Crystal & System & Functional & Remark & Result \\
\hline
amorphous Al$_2$O$_3$ surface bearing 7.2 OH groups per nm² & reaction O-H* + MoCl5 → O-MoCl4* + HCl at a full inhibitor layer of trichloro(propyl)silane (bound by Si(nPr)Cl3 + H* → SiC3H7Cl2* + HCl; 2.7 per nm²), less one molecule per cell,, surface cell area 1.11 nm², p = 10 Pa & transition-state theory on HSE06-D3(BJ)//r2SCAN+rVV10 & not checked against measurements; one patch of a glass that a learned potential made; the slab has a lower form; with estimated vibrations & log10 of net reaction events per site per second at 250 °C, disregarding competing reactions 2.5; log10 of net reaction events per site per second at 400 °C, disregarding competing reactions 2.2; log10 of net reaction events per site per second at 550 °C, disregarding competing reactions 1.6 \\
hydroxylated α-cristobalite SiO$_2$(101) (4.9 single silanols/nm²) & reaction O-H* + SiMe3(NMe2) → O-SiMe3* + HNMe2 (SiMe3(NMe2) = (dimethylamino)trimethylsilane), surface cell area 1.63 nm², p = 10 Pa & transition-state theory on rev-vdW-DF2//r2SCAN+rVV10 & this method missed its lab check on sticking probabilities & log10 of net reaction events per site per second at 150 °C, disregarding competing reactions -0.2; log10 of net reaction events per site per second at 250 °C, disregarding competing reactions -0.6; log10 of net reaction events per site per second at 350 °C, disregarding competing reactions -0.9; log10 of net reaction events per site per second at 450 °C, disregarding competing reactions -1.1 \\
pristine Ru(0001) & reaction [C4H7O2]* + HfCl4 → Cl* + [C4H7O2]HfCl3* at a full inhibitor layer of butanoic acid (bound by nPrCOOH → C4H7O2* + ½ H2; 6.3 per nm²), surface cell area 1.57 nm², p = 10 Pa & transition-state theory on optB88-vdW//r2SCAN+rVV10 & not checked against measurements; from a constrained structure, not a true saddle; the final products' energy is unknown; with estimated vibrations & log10 of net reaction events per site per second at 150 °C, disregarding competing reactions -46.1; log10 of net reaction events per site per second at 250 °C, disregarding competing reactions -37.4; log10 of net reaction events per site per second at 350 °C, disregarding competing reactions -31.5 \\
TiN(100) (clean surface) & reaction [C2H3O2]* + WCl5 → Cl* + [C2H3O2]WCl4* at a full inhibitor layer of acetic acid (bound by AcOH → C2H3O2* + ½ H2; 5.6 per nm²), surface cell area 1.78 nm², p = 10 Pa & transition-state theory on r2SCAN+rVV10 & not checked against measurements; an unconfirmed saddle; each molecule is taken to wait as the bound ion; in the adsorbed product the ligand only bridges to the surface; the adsorbed precursor is ionized, so this holds only at about one per cell; the product can fall back, so it assumes a further step that takes 1 s; with estimated vibrations & log10 of net reaction events per site per second at 250 °C, disregarding competing reactions -7.5; log10 of net reaction events per site per second at 400 °C, disregarding competing reactions -9.1; log10 of net reaction events per site per second at 550 °C, disregarding competing reactions -10.1 \\
NH$_2$/NH-terminated amorphous Si$_3$N$_4$ (4.3 NH$_2$/nm², 4.3 NH/nm²) & reaction N-H* + Ru(tmm)(CO)3 → N-Ru(CO)3(tmm·H)* (Ru(tmm)(CO)3 = tricarbonyl(trimethylenemethane)ruthenium) at a full inhibitor layer of HCOOH (bound by HCOOH + NH2* → CHO2* + NH3; 4.3 per nm²), surface cell area 1.16 nm², p = 10 Pa & transition-state theory on rev-vdW-DF2//r2SCAN+rVV10 & not checked against measurements; from a constrained structure, not a true saddle; its edge-sharing tetrahedra may be unusually reactive; one patch of a glass that a learned potential made; the product can fall back, so it assumes a further step that takes 1 s; the slab has a lower form; the true top may be higher; with estimated vibrations & log10 of net reaction events per site per second at 150 °C, disregarding competing reactions -13.6; log10 of net reaction events per site per second at 250 °C, disregarding competing reactions -13.6; log10 of net reaction events per site per second at 350 °C, disregarding competing reactions -13.6 \\
pristine W(110) & reaction Mo(NtBu)2(NMe2)2 → Mo(NtBu)2(NMe2)* + NMe2* (Mo(NtBu)2(NMe2)2 = bis(tert-butylimido)bis(dimethylamido)molybdenum) at a full inhibitor layer of ethanol (bound by EtOH → C2H5O* + ½ H2; 6.7 per nm²), less one molecule per cell,, surface cell area 1.48 nm², p = 10 Pa & transition-state theory on r2SCAN+rVV10 & not checked against measurements; a product has no bond to the surface, and might desorb; its electronic state is in doubt; the product can fall back, so it assumes a further step that takes 1 s; the reference layer relaxed to a lower form; with estimated vibrations & log10 of net reaction events per site per second at 150 °C, disregarding competing reactions -30.2; log10 of net reaction events per site per second at 250 °C, disregarding competing reactions -25.8; log10 of net reaction events per site per second at 350 °C, disregarding competing reactions -24.0 \\
amorphous HfO$_2$ surface bearing 6.7 OH groups per nm² & reaction O-H* + MoCl5 → O-MoCl4* + HCl at a full inhibitor layer of aniline (bound by aniline + OH* → C6H6N* + H2O; 4.2 per nm²), surface cell area 1.19 nm², p = 10 Pa & transition-state theory on optB88-vdW//r2SCAN+rVV10 & not checked against measurements; one patch of a glass that a learned potential made; the adsorbed precursor is ionized, so this holds only at about one per cell; with estimated vibrations & log10 of net reaction events per site per second at 250 °C, disregarding competing reactions -19.0; log10 of net reaction events per site per second at 400 °C, disregarding competing reactions -15.2; log10 of net reaction events per site per second at 550 °C, disregarding competing reactions -12.8 \\
amorphous MoO$_3$ with 4.1 OH/nm² (model of the native oxide on Mo) & reaction Hf(NO3)4 → Hf(NO3)3* + NO3*, surface cell area 1.46 nm², p = 10 Pa & transition-state theory on HSE06-D3(BJ)//r2SCAN+rVV10 & r2SCAN+rVV10 missed its lab check on sticking probabilities; a higher saddle may lie on the way; an unconfirmed saddle; an upper limit; one patch of a glass that a learned potential made; other bonds change too; the product can fall back, so it assumes a further step that takes 1 s; with estimated vibrations & log10 of net reaction events per site per second at 150 °C, disregarding competing reactions -20.5; log10 of net reaction events per site per second at 250 °C, disregarding competing reactions -19.4; log10 of net reaction events per site per second at 350 °C, disregarding competing reactions -18.7; log10 of net reaction events per site per second at 450 °C, disregarding competing reactions -18.1 \\